Simulation summary

Within LDA, PbSiO4 in Pmn21 is found to have a formation energy of -1.97 eV atom⁻¹.
Lu2TaNbO8 in P2 was studied in GGA-PBE, where its formation energy equals -3.19 eV atom⁻¹.
Within r²SCAN, a neutral vacant Si site in α-ZrSi in Pnma (32-atom cell) is found to have a density of states within about 0.4 eV of the Fermi energy of 0.427 states/eV per atom.
The (100) surface of ordered Hf0.5Zr0.5As2 in Pmn2_1 (7.3 Å film) was studied in LDA (remark: doubtful: it includes the strain energy of another functional's geometry), where its specific surface energy equals 1.55 J m⁻².